{"compound": "aqueous oxidation of the Si-Si bond of SiH3-SiH3 (a cluster model of silicon) by H2O2 with HCl", "system": "3 extra waters included explicitly, relative to the preassociated etchant at 1 M, multistep oxidation path", "method": "ωB97M-V/SMD//B3LYP-D4", "remark": "this method missed its lab check", "relative Gibbs energy of the pre-reactive complex (25 °C, separated reactants as zero) [kJ/mol]": 33.7, "G_rel of the intermediate (adduct, 25 °C, separated reactants as reference) [kJ/mol]": 133.0, "relative Gibbs energy of the post-reaction complex (25 °C, separated reactants as zero) [kJ/mol]": -479.3}
{"compound": "Si-Si scission of Si(OH)3-SiH2BH3⁻ by HF2⁻, aqueous phase, B:Si cluster model", "system": "plus 3 explicit H2O, etchant conc. 1 M, proceeding associatively", "method": "LC-ωPBE-D3(BJ)/SMD//B3LYP-D4", "remark": "this method missed its lab check; continuum solvation is poor at so high a charge", "relative Gibbs energy of the pre-reactive complex (25 °C, separated reactants as zero) [kJ/mol]": 20.2, "Gibbs free energy of the first transition state (Si-F bond formation) relative to the separated reactants at 25 °C [kJ/mol]": 68.6, "G_rel of the intermediate (adduct, 25 °C, separated reactants as reference) [kJ/mol]": 56.4, "G_rel(TS2) for Si-Si scission and H transfer (T = 25 °C, isolated reactants = 0) [kJ/mol]": 147.6, "relative Gibbs energy of the post-reaction complex (25 °C, separated reactants as zero) [kJ/mol]": -94.9}
{"compound": "the aqueous oxidation of the Si-B bond of SiH2(OH)-BH3⁻ (a cluster model of boron-doped silicon) by H2O2 with HCl", "system": "3 further explicit waters, etchant at 1 mol/L, its parts already together, one-step oxidation", "method": "ωB97M-V/SMD//B3LYP-D4", "remark": "this method missed its lab check", "relative Gibbs energy of the pre-reactive complex (25 °C, separated reactants as zero) [kJ/mol]": 4.4, "Gibbs free energy of activation from the separated reactants, Si–O and B–O forming, Si–B and O–O breaking, H transferred, T = 25 °C [kJ/mol]": 110.2, "relative Gibbs energy of the post-reaction complex (25 °C, separated reactants as zero) [kJ/mol]": -498.9}
{"compound": "aqueous cleavage of the Si-O bond of Si(CH3)2-O in the ring Si(CH3)2O(SiH2O)3 (a cluster model of a low-k organosilicate) by HF with H3O⁺", "system": "3 extra explicit H2O, [preassociated etchant] = 1 M, direct route, no adduct", "method": "r²SCAN-D4/SMD//B3LYP-D4", "remark": "this method missed its lab check", "relative Gibbs energy of the pre-reactive complex (25 °C, separated reactants as zero) [kJ/mol]": 32.8, "Gibbs energy of activation Δ‡G with respect to the separate reactants (Si-F forms as Si-O breaks, transfer of 3 H, T = 25 °C) [kJ/mol]": 88.3, "relative Gibbs energy of the post-reaction complex (25 °C, separated reactants as zero) [kJ/mol]": 16.6}
{"compound": "aqueous cleavage of the Si-O bond of Si(CH3)2-O in the ring Si(CH3)2O(SiH2O)3 (a cluster model of a low-k organosilicate) by water", "system": "+3 explicit H2O, pure H2O, direct, no adduct", "method": "r²SCAN-D4/SMD//B3LYP-D4", "remark": "this method missed its lab check", "relative Gibbs energy of the pre-reactive complex (25 °C, separated reactants as zero) [kJ/mol]": 22.3, "Gibbs free energy of the transition state (Si–O formation, Si–O cleavage and 4 H transfers) relative to the separated reactants at 25 °C [kJ/mol]": 118.0, "relative Gibbs energy of the post-reaction complex (25 °C, separated reactants as zero) [kJ/mol]": 25.6}
{"compound": "Ge-Si bond breaking by HF(aq) in SiGe modeled as a GeH2(SiH3)-SiH3 cluster", "system": "4 additional explicit water molecules, 1 M etchant, direct pathway without adduct formation", "method": "r²SCAN-D4/SMD//B3LYP-D4", "remark": "this method missed its lab check", "relative Gibbs energy of the pre-reactive complex (25 °C, separated reactants as zero) [kJ/mol]": 29.2, "Gibbs energy of activation Δ‡G with respect to the separate reactants (Ge-F forms as Ge-Si breaks, transfer of 4 H, T = 25 °C) [kJ/mol]": 164.9, "relative Gibbs energy of the post-reaction complex (25 °C, separated reactants as zero) [kJ/mol]": 31.9}
{"compound": "aqueous-phase attack of the H2F3⁻ ion that cleaves the Si–N bond of Si(NH2)(OH)2-N(SiH3)2 (a cluster representing silicon nitride)", "system": "plus 3 explicit H2O, etchant conc. 1 M, proceeding associatively", "method": "ωB97M-V/C-PCM//B3LYP-D4", "remark": "this method missed its lab check", "relative Gibbs energy of the pre-reactive complex (25 °C, separated reactants as zero) [kJ/mol]": 9.6, "Gibbs free energy of the first transition state (Si-F bond formation) relative to the separated reactants at 25 °C [kJ/mol]": 27.2, "ΔG(INT1, adduct) at 25 °C relative to separated reactants [kJ/mol]": -17.5, "Gibbs free energy ΔG at 25 °C of the second transition state, in which the Si–F bond forms and hydrogen is transferred, referenced to infinitely separated reactants [kJ/mol]": 14.5, "ΔG(separated reactants → adduct Int2) at 25 °C [kJ/mol]": -14.1, "free energy of the third transition state (2 hydrogen transfers) relative to the isolated reactants at 25 °C [kJ/mol]": 10.2}
{"compound": "HF/H3O⁺ cleavage of the Si–H bond of the silicon model cluster SiH2(SiH3)–H in water", "system": "3 extra explicit H2O, [preassociated etchant] = 1 M, direct route, no adduct", "method": "LC-ωPBE-D3(BJ)/SMD//B3LYP-D4", "remark": "this method missed its lab check", "relative Gibbs energy of the pre-reactive complex (25 °C, separated reactants as zero) [kJ/mol]": 30.2, "ΔGTS relative to the free reactants at 25 °C (Si–F formed, Si–H broken, 3 H transferred) [kJ/mol]": 101.3, "relative Gibbs energy of the post-reaction complex (25 °C, separated reactants as zero) [kJ/mol]": -37.5}
{"compound": "acetic-acid-mediated cleavage of the Si-N bond of Si(NHSiH3)2(OH)-NHSiH3 in water (cluster model of silicon nitride)", "system": "plus 3 explicit H2O, etchant conc. 1 M, proceeding associatively", "method": "ωB97M-V/SMD//B3LYP-D4", "remark": "this method missed its lab check", "relative Gibbs energy of the pre-reactive complex (25 °C, separated reactants as zero) [kJ/mol]": 22.6, "Gibbs free energy of the first transition state (Si-O bond formation) relative to the separated reactants at 25 °C [kJ/mol]": 54.6, "G_rel of the intermediate (adduct, 25 °C, separated reactants as reference) [kJ/mol]": 20.1, "ΔG of TS2 vs. separated reactants (Si–N cleavage, 25 °C) [kJ/mol]": 33.9, "relative Gibbs energy of the post-reaction complex (25 °C, separated reactants as zero) [kJ/mol]": 3.9}
{"compound": "HO2⁻-driven Si-O bond cleavage in water of the low-k OSG cluster model Si(CH3)(OH)2-OSi(OH)3, with HO2⁻ keeping its O-O bond", "system": "plus 3 explicit H2O, etchant conc. 1 M, proceeding associatively", "method": "ωB97M-V/SMD//B3LYP-D4", "remark": "this method missed its lab check", "relative Gibbs energy of the pre-reactive complex (25 °C, separated reactants as zero) [kJ/mol]": -19.4, "Gibbs free energy of the first transition state (Si-O bond formation) relative to the separated reactants at 25 °C [kJ/mol]": 20.3, "G_rel of the intermediate (adduct, 25 °C, separated reactants as reference) [kJ/mol]": 12.6, "Gibbs free energy of TS2 (Si–O bond cleavage with H transfer) relative to the separated reactants at 25 °C [kJ/mol]": 50.4, "relative Gibbs energy of the post-reaction complex (25 °C, separated reactants as zero) [kJ/mol]": 7.1}
{"compound": "the aqueous cleavage of the Si-H bond of SiH2(CH3)-H (a cluster model of hydrogen-rich SiC or SiCO) by OH⁻", "system": "3 further explicit waters, etchant at 1 mol/L, associative path", "method": "r²SCAN-D4/SMD//B3LYP-D4", "remark": "this method missed its lab check", "relative Gibbs energy of the pre-reactive complex (25 °C, separated reactants as zero) [kJ/mol]": 26.1, "Gibbs free energy of the first transition state (Si-O bond formation) relative to the separated reactants at 25 °C [kJ/mol]": 54.1, "ΔG(INT1, adduct) at 25 °C relative to separated reactants [kJ/mol]": 49.3, "ΔG of TS2 vs. separated reactants (Si–H cleavage, 25 °C) [kJ/mol]": 61.6, "relative free energy of the bond-cleaved second intermediate bearing a new group on its center (25 °C, sum of isolated reactants set to zero) [kJ/mol]": 31.8, "ΔG‡ for H transfer via TS3 measured from the separated reactants at 25 °C [kJ/mol]": 26.5}
{"compound": "Si-Ge oxidation reaction of Si(GeH3)(OH)F-GeH3 (a molecular model of SiGe) with aqueous peroxyacetic acid", "system": "3 additional explicit water molecules, 1 M etchant, stepwise oxidation", "method": "LC-ωPBE-D3(BJ)/SMD//B3LYP-D4", "remark": "this method missed its lab check", "relative Gibbs energy of the pre-reactive complex (25 °C, separated reactants as zero) [kJ/mol]": 18.6, "Gibbs free energy of the first transition state (Si-O bond formation and H transfer) relative to the separated reactants at 25 °C [kJ/mol]": 48.0, "G_rel of the intermediate (adduct, 25 °C, separated reactants as reference) [kJ/mol]": 46.7, "relative free energy ΔG of transition state 2 (Ge–O formation with rupture of Si–Ge and O–O) at 25 °C with the separated reactants taken as zero [kJ/mol]": 83.6, "relative Gibbs energy of the post-reaction complex (25 °C, separated reactants as zero) [kJ/mol]": -456.9}
{"compound": "the aqueous cleavage of the Si-Ge bond of SiH2-Ge on an edge of a ten-atom cage cut from silicon and capped with H, as on a (100) face, with Si elsewhere (a cluster model of SiGe) by OH⁻", "system": "3 further explicit waters, etchant at 1 mol/L, direct path with no adduct", "method": "LC-ωPBE-D3(BJ)/SMD//B3LYP-D4", "remark": "this method missed its lab check", "relative Gibbs energy of the pre-reactive complex (25 °C, separated reactants as zero) [kJ/mol]": 32.3, "TS1 Gibbs energy at 25 °C referenced to the separated reactants (silicon–oxygen bond formation, silicon–germanium bond cleavage and hydrogen transfer) [kJ/mol]": 59.3, "Gibbs free energy change from the separated reactants to the bond-cleaved intermediate bearing a new group on the central atom at 25 °C [kJ/mol]": 26.0, "Gibbs free energy of the second transition state (H transfer) relative to the separated reactants at 25 °C [kJ/mol]": 41.6, "relative Gibbs energy of the post-reaction complex (25 °C, separated reactants as zero) [kJ/mol]": -17.9}
{"compound": "Si–Si cleavage step in silicon wet etching by aqueous OH⁻ with N(CH3)4⁺ (cluster model SiH2(OH)-SiH3)", "system": "1 M pre-complexed etchant, +3 explicit H2O, associative route", "method": "ωB97M-V/SMD//B3LYP-D4", "remark": "this method missed its lab check", "relative Gibbs energy of the pre-reactive complex (25 °C, separated reactants as zero) [kJ/mol]": -22.4, "Gibbs free energy of the first transition state (Si-O bond formation) relative to the separated reactants at 25 °C [kJ/mol]": 30.7, "ΔG(INT1, adduct) at 25 °C relative to separated reactants [kJ/mol]": -0.2, "ΔG(separated reactants → TS2) for Si–Si bond cleavage at 25 °C [kJ/mol]": 11.1, "relative free energy of the bond-cleaved second intermediate bearing a new group on its center (25 °C, sum of isolated reactants set to zero) [kJ/mol]": -20.6, "ΔG‡ for H transfer via TS3 measured from the separated reactants at 25 °C [kJ/mol]": -20.0}
{"compound": "Si-Si bond of the silicon native-oxide cluster model SiH(OSiH3)2-SiH3 undergoing oxidation by H2O2 plus HF in aqueous solution", "system": "3 extra waters included explicitly, relative to the preassociated etchant at 1 M, single-step oxidation path", "method": "r²SCAN-D4/SMD//B3LYP-D4", "remark": "this method missed its lab check", "relative Gibbs energy of the pre-reactive complex (25 °C, separated reactants as zero) [kJ/mol]": 34.1, "activation Gibbs energy ΔG‡ with respect to separated reactants, 2 Si–O bonds forming as Si–Si and O–O bonds break, with 4 H transfers, 25 °C [kJ/mol]": 57.0, "relative Gibbs energy of the post-reaction complex (25 °C, separated reactants as zero) [kJ/mol]": -519.0}
{"compound": "wet-etch step in which water, helped by NH3, breaks the Si-Si bond of SiH2-Si on an edge of a ten-atom silicon cluster terminated by H (cluster model of the (100) Si face)", "system": "3 additional explicit water molecules, 1 M etchant, direct pathway without adduct formation", "method": "PBE0-D3(BJ)/SMD//B3LYP-D4", "remark": "this method missed its lab check", "relative Gibbs energy of the pre-reactive complex (25 °C, separated reactants as zero) [kJ/mol]": 25.1, "free energy of the first transition state (Si–O bond formation, Si–Si bond breaking and hydrogen transfer) with respect to the isolated reactants at 25 °C [kJ/mol]": 70.5, "Gibbs free energy change from the separated reactants to the bond-cleaved intermediate bearing a new group on the central atom at 25 °C [kJ/mol]": 57.1, "Gibbs free energy of the second transition state (H transfer) relative to the separated reactants at 25 °C [kJ/mol]": 63.2, "relative Gibbs energy of the post-reaction complex (25 °C, separated reactants as zero) [kJ/mol]": -11.4}